interstitial H near the interface of amorphous HfO2 on amorphous InGaZn4O7, 0.5 Å into the amorphous InGaZn4O7 from interface 2, bonded to 1 O at charge +1, bonded to 2 Zn at charge -1 by HSE06 (remark: one site in one model; one charge is only metastable; the glass itself may hold the carrier; its depth differs with its charge; this method missed its lab check) -> E(+1/-1) − EV, with EV of amorphous InGaZn4O7 3.32 eV, energy from the +1/-1 transition level up to the amorphous InGaZn4O7 CBM -0.84 eV, E(+1/-1) − EV, with EV of amorphous HfO2 3.34 eV, energy from the +1/-1 transition level up to the amorphous HfO2 CBM 2.22 eV
gas-phase electron-impact dissociative ionization e + CF3I → CF3⁺ + I + 2e by B2GP-PLYP-D3(BJ)//ωB97X-D3(BJ) (remark: this method's mean absolute error is over its lab check's limit) -> thermodynamic threshold energy at 0 K 11.24 eV